Computed values

According to LAK on r²SCAN geometries, an O atom (bonded to 2 In and 1 Ga; to 3 In without the defect; 3.65 Å from the defect) at interstitial H (charge -1; as a hydroxyl; nearest metals Zn at 2.5 Å, In at 2.5 Å, In at 2.6 Å, Zn at 2.6 Å and In at 3.6 Å) in low-density a-InGaZnO4 model with ρ = 5.24 g·cm⁻³ (remark: such values missed their lab check; a learned potential made the glass; metals trap two of the electrons, and in HSE06 such forms are almost never as stable as charge +1; includes a lasting rearrangement of the glass; the sign means little, as η is near 1) has a quadrupole coupling C_Q of ¹⁷O of 3.94 MHz.